Relaxed structures from a DFT study of these cases:
- MoCl5 adsorbed on a full inhibitor layer of butanethiol (bound by BuSH + NH2* → C4H9S* + NH3; 3.4 per nm²) on Si(100)-(2×1), with one NH2 and one H on each dimer, and every NH2 on the same side of the row
- the reaction Si-H* + MoCl5 → Si-Cl* + MoHCl4 at a full inhibitor layer of butanethiol (bound by BuSH + NH2* → C4H9S* + NH3; 3.4 per nm²) on Si(100)-(2×1), with one NH2 and one H on each dimer, and every NH2 on the same side of the row
- the reaction [C4H9S]* + MoCl5 → Cl* + [C4H9S]MoCl4 at a full inhibitor layer of butanethiol (bound by BuSH + NH2* → C4H9S* + NH3; 3.4 per nm²) on Si(100)-(2×1), with one NH2 and one H on each dimer, and every NH2 on the same side of the row
- MoCl5 adsorbed on a full inhibitor layer of butanethiol (bound by BuSH + NH2* → C4H9S* + NH3; 3.4 per nm²), less one molecule per cell, on Si(100)-(2×1), with one NH2 and one H on each dimer, and every NH2 on the same side of the row
- the reaction N-H* + MoCl5 → N-MoCl4* + HCl at a full inhibitor layer of butanethiol (bound by BuSH + NH2* → C4H9S* + NH3; 3.4 per nm²), less one molecule per cell, on Si(100)-(2×1), with one NH2 and one H on each dimer, and every NH2 on the same side of the row
- the reaction Si-H* + MoCl5 → Si-Cl* + MoHCl4 at a full inhibitor layer of butanethiol (bound by BuSH + NH2* → C4H9S* + NH3; 3.4 per nm²), less one molecule per cell, on Si(100)-(2×1), with one NH2 and one H on each dimer, and every NH2 on the same side of the row
- the reaction [C4H9S]* + MoCl5 → Cl* + [C4H9S]MoCl4 at a full inhibitor layer of butanethiol (bound by BuSH + NH2* → C4H9S* + NH3; 3.4 per nm²), less one molecule per cell, on Si(100)-(2×1), with one NH2 and one H on each dimer, and every NH2 on the same side of the row

They can include metastable forms and reference structures, such as a clean host or a free molecule. Learned potentials proposed many of the starting structures, and made any amorphous part.

A slab (C16Cl5H56MoS4Si56, net moment 1 μB), relaxed in r2SCAN+rVV10 with the first 32 atoms held:
138
Lattice="10.8715 0 0 0 10.8715 0 0 0 30" pbc="T T F"
H 0.806 0.806 6.005
H 6.239 0.804 6
H 1.912 1.912 6.005
H 7.35 1.914 6
H 3.524 3.524 6.005
H 8.957 3.522 6
H 4.63 4.63 6.005
H 10.068 4.632 6
H 0.804 6.239 6
H 6.242 6.242 6.005
H 7.348 7.348 6.005
H 1.914 7.35 6
H 3.522 8.957 6
H 8.959 8.959 6.005
H 4.632 10.068 6
H 10.066 10.066 6.005
Si 0 0 6.928
Si 5.436 0 6.928
Si 2.718 2.718 6.928
Si 8.154 2.718 6.928
Si 0 5.436 6.928
Si 5.436 5.436 6.928
Si 2.718 8.154 6.928
Si 8.154 8.154 6.928
Si 4.077 1.359 8.287
Si 9.513 1.359 8.287
Si 1.359 4.077 8.287
Si 6.795 4.077 8.287
Si 4.077 6.795 8.287
Si 9.513 6.795 8.287
Si 1.359 9.513 8.287
Si 6.795 9.513 8.287
Si 8.131 0.022 9.642
Si 5.457 2.698 9.648
Si 10.848 2.74 9.642
Si 8.175 5.415 9.649
Si 2.697 5.457 9.644
Si 0.024 8.132 9.647
Si 5.415 8.173 9.644
Si 2.741 10.849 9.648
Si 1.355 1.362 10.922
Si 4.077 4.083 10.929
Si 6.795 6.799 10.929
Si 9.512 9.517 10.922
Si 6.795 1.353 11.078
Si 9.514 4.071 11.079
Si 1.362 6.789 11.08
Si 4.079 9.503 11.079
Si 10.868 0.004 12.246
Si 2.711 2.723 12.243
Si 8.158 8.161 12.249
Si 5.435 5.445 12.255
Si 8.161 2.704 12.479
Si 0.005 5.427 12.479
Si 2.725 8.142 12.484
Si 5.446 10.854 12.477
Si 9.59 1.293 13.748
Si 3.998 1.403 13.7
Si 1.436 4.02 13.746
Si 6.727 4.129 13.716
Si 9.446 6.853 13.719
Si 1.282 9.565 13.714
Si 4.159 6.741 13.763
Si 6.882 9.453 13.751
Si 2.205 0.483 14.915
Si 4.92 3.194 14.889
Si 7.655 5.918 14.92
Si 10.377 8.631 14.942
Si 0.544 2.203 14.969
Si 3.266 4.912 14.972
Si 5.995 7.635 14.981
Si 8.706 10.352 14.992
H 2.527 0.146 16.329
H 5.222 2.851 16.302
H 8 5.599 16.333
H 10.745 8.28 16.346
H 8.198 2.181 16.417
H 5.468 10.306 16.471
H 0.123 4.884 16.584
H 6.649 1.381 16.736
H 2.906 7.495 16.838
H 9.438 4.099 16.917
H 3.955 9.466 16.854
C 7.669 1.509 17.104
S 0.398 2.534 17.067
S 3.204 5.114 17.091
S 5.859 8.001 17.073
S 8.498 10.747 17.072
C 10.478 4.175 17.242
C 4.991 9.611 17.171
H 1.38 6.696 17.277
C 2.452 6.735 17.481
H 7.321 4.106 17.883
H 4.655 1.321 18.088
H 5.864 3.238 18.301
H 10.276 6.717 18.305
H 3.223 0.4 18.485
C 7.666 2.073 18.518
C 6.904 3.393 18.606
C 5.059 10.137 18.595
C 10.566 4.612 18.696
H 8.802 5.855 18.679
C 4.269 0.559 18.776
H 8.701 2.209 18.848
H 2.424 9.151 18.829
C 2.729 7.019 18.949
H 6.106 10.29 18.87
H 0.749 4.682 18.983
C 9.859 5.94 18.957
H 3.813 7.059 19.099
H 7.224 1.345 19.204
H 10.129 3.837 19.336
H 1.003 8.258 19.322
H 4.675 9.376 19.282
C 2.09 8.309 19.447
H 2.367 6.18 19.555
Cl 0.071 0.27 19.715
C 6.928 3.999 20.001
H 6.424 4.968 20.018
C 4.318 1.07 20.209
H 3.805 2.028 20.306
H 7.952 4.146 20.352
C 9.973 6.372 20.413
H 5.349 1.197 20.549
H 9.484 7.332 20.581
H 6.428 3.346 20.719
H 0.148 6.466 20.714
Cl 8.152 9.899 20.774
H 3.834 0.367 20.89
C 2.435 8.563 20.909
H 9.51 5.639 21.078
H 3.518 8.58 21.059
H 2.041 9.517 21.262
H 2.03 7.776 21.549
Mo 10.001 0.101 21.742
Cl 8.672 1.821 22.305
Cl 0.955 1.191 22.677
Cl 10.305 9.218 23.092

A slab (C16Cl5H56MoS4Si56, net moment 1 μB), relaxed in r2SCAN+rVV10 with the first 32 atoms held:
138
Lattice="10.8715 0 0 0 10.8715 0 0 0 30" pbc="T T F"
H 0.806 0.806 6.005
H 6.239 0.804 6
H 1.912 1.912 6.005
H 7.35 1.914 6
H 3.524 3.524 6.005
H 8.957 3.522 6
H 4.63 4.63 6.005
H 10.068 4.632 6
H 0.804 6.239 6
H 6.242 6.242 6.005
H 7.348 7.348 6.005
H 1.914 7.35 6
H 3.522 8.957 6
H 8.959 8.959 6.005
H 4.632 10.068 6
H 10.066 10.066 6.005
Si 0 0 6.928
Si 5.436 0 6.928
Si 2.718 2.718 6.928
Si 8.154 2.718 6.928
Si 0 5.436 6.928
Si 5.436 5.436 6.928
Si 2.718 8.154 6.928
Si 8.154 8.154 6.928
Si 4.077 1.359 8.287
Si 9.513 1.359 8.287
Si 1.359 4.077 8.287
Si 6.795 4.077 8.287
Si 4.077 6.795 8.287
Si 9.513 6.795 8.287
Si 1.359 9.513 8.287
Si 6.795 9.513 8.287
Si 8.131 0.021 9.642
Si 5.458 2.697 9.645
Si 10.851 2.738 9.643
Si 8.177 5.414 9.647
Si 2.695 5.457 9.642
Si 0.022 8.133 9.645
Si 5.413 8.175 9.641
Si 2.739 10.852 9.648
Si 1.359 1.365 10.93
Si 4.076 4.081 10.922
Si 6.795 6.801 10.922
Si 9.513 9.518 10.923
Si 6.796 1.356 11.077
Si 9.516 4.07 11.079
Si 1.358 6.789 11.077
Si 4.078 9.507 11.078
Si 10.866 0.008 12.25
Si 5.434 5.442 12.241
Si 8.155 8.16 12.244
Si 2.721 2.726 12.252
Si 8.16 2.707 12.478
Si 0.008 5.423 12.481
Si 2.722 8.141 12.475
Si 5.442 10.862 12.476
Si 4.008 1.411 13.719
Si 6.722 4.133 13.707
Si 4.153 6.73 13.741
Si 9.436 6.844 13.714
Si 6.879 9.458 13.739
Si 1.282 9.562 13.71
Si 9.588 1.3 13.755
Si 1.445 4.02 13.754
Si 2.204 0.481 14.908
Si 4.944 3.195 14.924
Si 7.638 5.921 14.919
Si 10.359 8.634 14.912
Si 0.549 2.199 14.97
Si 3.279 4.912 14.984
Si 5.977 7.644 14.954
Si 8.699 10.353 14.984
H 2.515 0.152 16.324
H 5.309 2.866 16.331
H 7.958 5.581 16.334
H 10.688 8.296 16.323
H 0.14 4.873 16.526
H 2.892 7.616 16.516
H 5.592 10.369 16.457
H 8.331 2.125 16.685
H 4.011 9.612 16.716
H 1.318 6.843 16.782
H 9.453 4.094 16.853
S 5.806 8.038 17.036
H 6.777 1.357 17.072
S 0.417 2.541 17.069
S 3.135 5.285 17.077
C 5.026 9.692 17.108
S 8.589 10.631 17.094
C 10.486 4.181 17.193
C 2.337 6.93 17.165
C 7.832 1.408 17.346
H 4.79 1.395 18.006
H 2.136 9.499 18.081
H 10.347 6.757 18.163
H 3.284 0.595 18.381
H 0.616 8.71 18.429
H 8.825 5.964 18.486
C 5.023 10.193 18.545
H 7.733 3.918 18.578
C 10.544 4.664 18.633
C 2.336 7.418 18.604
C 4.331 0.675 18.693
C 7.999 1.785 18.809
C 9.868 6.019 18.816
C 1.659 8.778 18.755
H 6.255 3.049 18.931
H 0.72 4.721 18.946
H 6.055 10.254 18.904
H 9.069 1.836 19.041
H 3.369 7.467 18.966
C 7.321 3.1 19.181
H 1.82 6.686 19.232
H 4.527 9.457 19.186
H 10.067 3.926 19.283
H 7.594 0.984 19.436
C 4.399 1.206 20.119
H 3.998 2.22 20.186
Cl 6.259 6.972 20.193
C 1.707 9.295 20.186
C 9.913 6.493 20.262
H 1.256 10.286 20.262
H 9.506 7.5 20.363
H 5.428 1.224 20.482
H 2.735 9.36 20.549
H 0.065 6.501 20.646
C 7.486 3.404 20.664
H 3.828 0.572 20.799
H 8.542 3.488 20.933
H 6.988 4.332 20.946
H 9.332 5.828 20.904
H 1.165 8.632 20.863
Cl 7.641 9.68 21.237
H 7.064 2.602 21.274
Mo 6.48 7.894 22.231
Cl 4.85 9.311 22.83
Cl 5.304 6.111 23.128
Cl 8.244 7.451 23.526

A slab (C16H56S4Si56), relaxed in r2SCAN+rVV10 with the first 32 atoms held:
132
Lattice="10.8715 0 0 0 10.8715 0 0 0 27.5" pbc="T T F"
H 0.806 0.806 6.005
H 6.239 0.804 6
H 1.912 1.912 6.005
H 7.35 1.914 6
H 3.524 3.524 6.005
H 8.957 3.522 6
H 4.63 4.63 6.005
H 10.068 4.632 6
H 0.804 6.239 6
H 6.242 6.242 6.005
H 7.348 7.348 6.005
H 1.914 7.35 6
H 3.522 8.957 6
H 8.959 8.959 6.005
H 4.632 10.068 6
H 10.066 10.066 6.005
Si 0 0 6.928
Si 5.436 0 6.928
Si 2.718 2.718 6.928
Si 8.154 2.718 6.928
Si 0 5.436 6.928
Si 5.436 5.436 6.928
Si 2.718 8.154 6.928
Si 8.154 8.154 6.928
Si 4.077 1.359 8.287
Si 9.513 1.359 8.287
Si 1.359 4.077 8.287
Si 6.795 4.077 8.287
Si 4.077 6.795 8.287
Si 9.513 6.795 8.287
Si 1.359 9.513 8.287
Si 6.795 9.513 8.287
Si 8.132 0.021 9.64
Si 5.458 2.697 9.646
Si 10.85 2.739 9.64
Si 8.176 5.415 9.646
Si 2.696 5.457 9.64
Si 0.022 8.133 9.646
Si 5.414 8.175 9.64
Si 2.74 10.851 9.646
Si 1.361 1.366 10.923
Si 4.078 4.084 10.923
Si 6.796 6.802 10.923
Si 9.514 9.52 10.923
Si 6.797 1.354 11.078
Si 9.515 4.072 11.077
Si 1.361 6.79 11.078
Si 4.079 9.508 11.078
Si 0.001 0.009 12.243
Si 2.718 2.727 12.244
Si 5.435 5.445 12.243
Si 8.154 8.163 12.243
Si 8.163 2.705 12.474
Si 0.01 5.423 12.475
Si 2.727 8.141 12.476
Si 5.445 10.859 12.476
Si 9.595 1.3 13.749
Si 4.006 1.413 13.708
Si 6.723 4.13 13.705
Si 9.442 6.848 13.705
Si 6.877 9.453 13.75
Si 1.289 9.567 13.707
Si 1.441 4.018 13.75
Si 4.158 6.734 13.751
Si 2.206 0.49 14.906
Si 4.926 3.206 14.905
Si 7.643 5.924 14.902
Si 10.361 8.641 14.902
Si 0.545 2.204 14.963
Si 3.264 4.92 14.967
Si 5.982 7.638 14.962
Si 8.701 10.356 14.963
H 2.534 0.16 16.32
H 5.256 2.874 16.318
H 7.967 5.591 16.316
H 10.688 8.309 16.316
H 8.386 2.191 16.488
H 0.231 4.917 16.482
H 2.951 7.627 16.486
H 5.671 10.344 16.484
H 9.505 4.197 16.746
H 6.792 1.466 16.763
H 1.354 6.905 16.751
H 4.074 9.623 16.753
C 7.814 1.524 17.141
S 0.397 2.584 17.064
C 10.524 4.252 17.132
S 3.121 5.295 17.07
C 2.373 6.963 17.137
S 5.839 8.011 17.064
C 5.094 9.679 17.135
S 8.563 10.73 17.066
H 4.865 1.381 18.013
H 7.587 4.098 18.024
H 10.299 6.829 18.011
H 2.139 9.541 18.007
H 3.366 0.575 18.401
H 6.088 3.288 18.399
H 8.794 6.026 18.377
H 0.638 8.734 18.383
C 7.833 2.032 18.574
C 10.533 4.763 18.565
C 2.382 7.476 18.568
C 5.111 10.187 18.568
C 4.413 0.666 18.709
C 7.132 3.381 18.715
C 9.836 6.114 18.7
C 1.682 8.826 18.701
H 8.874 2.111 18.906
H 0.7 4.838 18.905
H 3.42 7.554 18.908
H 6.151 10.26 18.903
H 7.354 1.298 19.229
H 10.046 4.031 19.216
H 1.896 6.745 19.222
H 4.627 9.454 19.222
C 4.479 1.217 20.127
C 7.183 3.929 20.134
C 9.879 6.665 20.118
C 1.73 9.382 20.117
H 4.036 2.213 20.185
H 6.733 4.922 20.189
H 9.431 7.66 20.169
H 1.273 10.373 20.167
H 5.512 1.29 20.472
H 8.212 4.007 20.49
H 0.035 6.739 20.481
H 2.759 9.468 20.471
H 3.945 0.57 20.825
H 6.645 3.279 20.827
H 9.334 6.017 20.808
H 1.197 8.731 20.813

A slab (C16Cl5H56MoS4Si56, net moment 1 μB), relaxed in r2SCAN+rVV10 with the first 32 atoms held:
138
Lattice="10.8715 0 0 0 10.8715 0 0 0 30" pbc="T T F"
H 0.806 0.806 6.005
H 6.239 0.804 6
H 1.912 1.912 6.005
H 7.35 1.914 6
H 3.524 3.524 6.005
H 8.957 3.522 6
H 4.63 4.63 6.005
H 10.068 4.632 6
H 0.804 6.239 6
H 6.242 6.242 6.005
H 7.348 7.348 6.005
H 1.914 7.35 6
H 3.522 8.957 6
H 8.959 8.959 6.005
H 4.632 10.068 6
H 10.066 10.066 6.005
Si 0 0 6.928
Si 5.436 0 6.928
Si 2.718 2.718 6.928
Si 8.154 2.718 6.928
Si 0 5.436 6.928
Si 5.436 5.436 6.928
Si 2.718 8.154 6.928
Si 8.154 8.154 6.928
Si 4.077 1.359 8.287
Si 9.513 1.359 8.287
Si 1.359 4.077 8.287
Si 6.795 4.077 8.287
Si 4.077 6.795 8.287
Si 9.513 6.795 8.287
Si 1.359 9.513 8.287
Si 6.795 9.513 8.287
Si 8.121 0.023 9.643
Si 5.452 2.694 9.642
Si 10.857 2.74 9.645
Si 8.183 5.41 9.645
Si 2.693 5.457 9.644
Si 0.023 8.124 9.635
Si 5.414 8.183 9.642
Si 2.742 10.857 9.651
Si 1.368 1.374 10.939
Si 4.07 4.073 10.921
Si 6.806 6.807 10.907
Si 9.506 9.5 10.896
Si 6.774 1.354 11.084
Si 9.52 4.067 11.085
Si 1.36 6.796 11.082
Si 4.085 9.523 11.088
Si 5.44 5.447 12.201
Si 8.157 8.159 12.24
Si 10.859 10.859 12.199
Si 2.724 2.737 12.288
Si 5.429 0.004 12.52
Si 8.151 2.694 12.465
Si 0.011 5.429 12.486
Si 2.724 8.163 12.471
Si 9.57 1.243 13.692
Si 6.734 4.162 13.672
Si 4.16 6.723 13.694
Si 9.447 6.855 13.714
Si 6.884 9.443 13.749
Si 1.282 9.605 13.689
Si 3.978 1.427 13.802
Si 1.413 4.007 13.784
Si 4.952 3.271 14.912
Si 7.662 5.922 14.926
Si 5.968 7.62 14.928
Si 10.407 8.633 14.908
Si 2.122 0.523 14.982
Si 0.388 2.234 14.971
Si 3.198 5.008 14.99
Si 8.696 10.328 14.995
H 2.443 0.059 16.35
H 7.991 5.561 16.336
H 10.854 8.249 16.279
S 10.05 3.064 16.556
H 3.581 8.878 16.558
Cl 5.967 2.703 16.727
H 0.432 5.869 16.748
S 2.842 6.074 16.854
S 5.699 7.838 17.025
H 4.824 10.091 16.968
S 8.271 10.817 17.043
C 4.404 9.116 17.236
H 8.407 8.415 17.345
Cl 2.775 2.646 17.456
H 4.483 4.462 17.474
C 1.181 5.715 17.526
H 1.149 4.672 17.834
C 8.693 9.271 17.957
H 9.776 9.256 18.11
H 10.442 1.334 18.199
C 10.393 2.424 18.237
H 1.899 9.703 18.289
H 0.963 7.685 18.377
H 2.994 0.16 18.601
H 0.481 2.814 18.578
C 0.98 6.643 18.715
C 3.925 9.094 18.682
Mo 4.401 3.533 18.847
H 9.703 6.478 18.84
H 8.348 2.349 18.908
H 9.04 3.953 18.929
C 2.737 10.019 18.922
H 3.659 8.068 18.956
C 9.264 2.901 19.14
H 6.883 9.322 19.098
C 7.957 9.241 19.284
H 4.747 9.387 19.344
Cl 5.911 5.151 19.355
H 1.836 6.545 19.392
C 10.577 6.319 19.485
Cl 5.35 1.627 19.647
H 10.585 5.256 19.74
H 8.117 8.25 19.727
H 8.173 0.429 19.831
C 8.391 10.32 20.262
C 2.31 10.041 20.382
H 9.48 10.276 20.393
Cl 2.895 4.045 20.469
H 10.467 8.211 20.547
H 1.448 10.694 20.535
C 9.627 2.751 20.615
H 2.042 9.04 20.731
H 9.865 1.705 20.83
H 10.546 3.313 20.817
C 10.46 7.14 20.761
H 3.12 10.409 21.017
H 8.288 4.287 21.349
H 9.539 6.912 21.302
H 7.59 2.672 21.355
H 0.428 6.932 21.429
C 8.511 3.233 21.531
H 6.614 10.253 21.498
C 7.7 10.192 21.611
H 7.931 9.233 22.081
H 8.007 0.114 22.296
H 8.78 3.121 22.582

A slab (C16ClH55S4Si56), relaxed in r2SCAN+rVV10 with the first 32 atoms held:
132
Lattice="10.8715 0 0 0 10.8715 0 0 0 30" pbc="T T F"
H 0.806 0.806 6.005
H 6.239 0.804 6
H 1.912 1.912 6.005
H 7.35 1.914 6
H 3.524 3.524 6.005
H 8.957 3.522 6
H 4.63 4.63 6.005
H 10.068 4.632 6
H 0.804 6.239 6
H 6.242 6.242 6.005
H 7.348 7.348 6.005
H 1.914 7.35 6
H 3.522 8.957 6
H 8.959 8.959 6.005
H 4.632 10.068 6
H 10.066 10.066 6.005
Si 0 0 6.928
Si 5.436 0 6.928
Si 2.718 2.718 6.928
Si 8.154 2.718 6.928
Si 0 5.436 6.928
Si 5.436 5.436 6.928
Si 2.718 8.154 6.928
Si 8.154 8.154 6.928
Si 4.077 1.359 8.287
Si 9.513 1.359 8.287
Si 1.359 4.077 8.287
Si 6.795 4.077 8.287
Si 4.077 6.795 8.287
Si 9.513 6.795 8.287
Si 1.359 9.513 8.287
Si 6.795 9.513 8.287
Si 8.126 0.024 9.646
Si 5.457 2.694 9.642
Si 10.847 2.741 9.645
Si 8.175 5.414 9.644
Si 2.696 5.461 9.644
Si 0.024 8.128 9.635
Si 5.415 8.177 9.649
Si 2.742 10.854 9.649
Si 1.361 1.368 10.926
Si 4.084 4.082 10.916
Si 6.803 6.798 10.926
Si 9.511 9.502 10.904
Si 6.778 1.353 11.087
Si 9.497 4.065 11.083
Si 1.364 6.807 11.077
Si 4.087 9.524 11.089
Si 2.724 2.737 12.243
Si 5.451 5.428 12.236
Si 8.155 8.166 12.245
Si 10.868 10.856 12.213
Si 10.863 5.442 12.45
Si 5.435 0.003 12.519
Si 8.134 2.696 12.489
Si 2.731 8.166 12.479
Si 9.563 1.237 13.699
Si 1.402 4.02 13.702
Si 6.71 4.132 13.75
Si 4.161 6.722 13.704
Si 9.448 6.858 13.706
Si 1.296 9.605 13.715
Si 3.985 1.452 13.76
Si 6.885 9.443 13.767
Si 0.425 2.245 14.896
Si 3.14 5.011 14.948
Si 7.68 5.915 14.934
Si 5.983 7.609 14.947
Si 10.417 8.62 14.918
Si 2.155 0.556 14.958
Si 4.865 3.277 14.971
Si 8.703 10.326 15.017
H 8.044 5.578 16.342
H 10.868 8.198 16.277
H 2.49 0.209 16.364
S 10.347 3.048 16.647
H 3.688 8.98 16.639
S 2.754 6.237 16.663
Cl 5.371 2.743 16.927
H 4.998 10.175 16.851
S 5.8 7.902 17.049
S 8.307 10.841 17.079
H 0.496 5.589 17.233
C 4.568 9.244 17.232
H 8.595 8.455 17.381
C 1.435 5.648 17.782
H 10.858 1.131 18.029
C 8.86 9.327 17.978
C 0.106 2.211 18.143
H 9.949 9.373 18.073
H 1.683 4.653 18.152
H 1.167 2.442 18.271
H 2.194 10.087 18.429
H 1.204 7.659 18.505
H 3.393 0.485 18.591
C 4.203 9.364 18.704
C 1.351 6.655 18.922
C 3.097 10.376 18.98
H 3.896 8.38 19.073
H 9.126 2.351 19.202
H 10.061 3.828 19.216
H 7.125 9.2 19.223
C 10.144 2.74 19.302
C 8.21 9.228 19.345
H 5.093 9.647 19.276
H 10.143 6.318 19.36
H 2.306 6.678 19.458
H 8.494 8.256 19.77
H 8.299 0.428 19.915
C 0.224 6.347 19.901
H 0.374 5.346 20.318
C 8.601 10.328 20.319
H 9.694 10.357 20.401
C 2.787 10.475 20.467
H 0.015 8.374 20.64
H 1.997 0.328 20.665
C 10.713 2.391 20.67
H 10.834 1.307 20.751
H 0.847 2.819 20.765
H 2.464 9.509 20.862
C 0.152 7.363 21.032
H 3.671 10.785 21.031
H 1.073 7.36 21.619
H 6.893 10.148 21.639
H 8.822 2.465 21.721
H 10.194 7.153 21.71
C 7.984 10.124 21.695
C 9.824 2.892 21.8
H 9.72 3.98 21.763
H 8.271 9.155 22.11
H 8.3 0.025 22.398
H 10.228 2.627 22.778

A slab (C16Cl5H56MoS4Si56, net moment 1 μB), relaxed in r2SCAN+rVV10 with the first 32 atoms held:
138
Lattice="10.8715 0 0 0 10.8715 0 0 0 30" pbc="T T F"
H 0.806 0.806 6.005
H 6.239 0.804 6
H 1.912 1.912 6.005
H 7.35 1.914 6
H 3.524 3.524 6.005
H 8.957 3.522 6
H 4.63 4.63 6.005
H 10.068 4.632 6
H 0.804 6.239 6
H 6.242 6.242 6.005
H 7.348 7.348 6.005
H 1.914 7.35 6
H 3.522 8.957 6
H 8.959 8.959 6.005
H 4.632 10.068 6
H 10.066 10.066 6.005
Si 0 0 6.928
Si 5.436 0 6.928
Si 2.718 2.718 6.928
Si 8.154 2.718 6.928
Si 0 5.436 6.928
Si 5.436 5.436 6.928
Si 2.718 8.154 6.928
Si 8.154 8.154 6.928
Si 4.077 1.359 8.287
Si 9.513 1.359 8.287
Si 1.359 4.077 8.287
Si 6.795 4.077 8.287
Si 4.077 6.795 8.287
Si 9.513 6.795 8.287
Si 1.359 9.513 8.287
Si 6.795 9.513 8.287
Si 8.128 0.024 9.639
Si 5.454 2.7 9.648
Si 10.85 2.744 9.643
Si 8.173 5.42 9.647
Si 2.696 5.452 9.644
Si 0.023 8.126 9.645
Si 5.414 8.175 9.644
Si 2.745 10.849 9.642
Si 1.374 1.372 10.913
Si 4.079 4.084 10.934
Si 6.787 6.797 10.931
Si 9.501 9.507 10.909
Si 6.797 1.362 11.077
Si 9.516 4.086 11.079
Si 1.356 6.778 11.08
Si 4.076 9.506 11.08
Si 0.007 10.87 12.194
Si 2.723 2.727 12.259
Si 5.431 5.445 12.266
Si 8.147 8.155 12.251
Si 8.152 2.734 12.47
Si 0.004 5.425 12.502
Si 2.729 8.121 12.47
Si 5.44 10.87 12.472
Si 9.612 1.31 13.67
Si 4.021 1.42 13.726
Si 6.721 4.149 13.742
Si 9.426 6.857 13.737
Si 6.855 9.45 13.742
Si 1.276 9.55 13.66
Si 1.443 4.009 13.772
Si 4.155 6.732 13.775
Si 2.223 0.435 14.868
Si 0.565 2.142 14.934
Si 10.351 8.677 14.899
Si 8.692 10.4 14.865
Si 4.95 3.194 14.966
Si 3.259 4.911 15.012
Si 7.626 5.95 14.963
Si 5.943 7.68 15.025
H 2.497 0.03 16.273
H 10.666 8.396 16.322
H 4.733 10.208 16.258
H 5.34 2.825 16.361
H 7.99 5.586 16.363
H 10.515 4.541 16.613
H 2.419 7.562 16.567
H 0.976 6.538 16.746
Cl 8.352 0.174 16.804
S 0.433 2.307 17.043
H 9.182 3.447 17.044
S 2.999 5.273 17.102
S 5.609 8.101 17.1
C 1.951 6.78 17.177
C 5.13 9.878 17.221
C 10.206 3.741 17.295
H 6.041 10.435 17.429
H 3.632 1.213 17.682
H 3.174 9.592 18.057
H 1.155 9.235 18.191
C 4.113 10.08 18.331
H 9.868 6.257 18.377
C 3.868 0.69 18.616
C 1.822 7.222 18.628
H 10.73 8.129 18.561
C 10.311 4.189 18.741
H 6.24 4.575 18.714
H 8.459 5.281 18.69
C 0.878 8.402 18.847
H 4.798 1.131 18.985
H 0.493 4.371 18.979
C 9.494 5.444 19.008
H 2.818 7.481 19.002
H 1.479 6.377 19.232
H 4.468 9.592 19.247
H 1.807 0.49 19.264
S 7.074 2.48 19.372
H 9.98 3.377 19.397
H 4.205 3.518 19.518
C 2.747 0.916 19.62
C 6.268 4.091 19.696
H 2.575 1.98 19.79
H 4.287 5.98 19.86
Cl 7.869 10.298 19.995
C 4.869 3.952 20.271
C 0.89 8.861 20.3
H 6.92 4.663 20.356
C 9.529 5.851 20.474
H 0.227 9.714 20.452
H 2.984 0.457 20.583
H 8.992 6.785 20.647
H 1.896 9.156 20.607
H 2.248 4.69 20.676
C 4.329 5.305 20.721
H 10.559 5.986 20.814
H 0.56 8.061 20.964
H 4.886 3.267 21.124
H 9.085 5.078 21.106
Mo 7.6 1.375 21.245
C 2.953 5.17 21.36
H 5.028 5.751 21.436
H 2.544 6.144 21.637
Cl 9.83 1.41 21.653
Cl 5.758 0.463 22.197
H 3.003 4.557 22.263
Cl 7.353 3.251 22.597
